Simulation summary

We ran DFT (r2SCAN) on layered perovskite Sr2MoO4 in I4/mmm and found that its atomic volume is 14.2 Å^3/atom.

When Mo₂Ga₂C in No. 194 is calculated with linear response in r2SCAN, the electron-phonon mass enhancement parameter λ at the r2SCAN level is 0.30.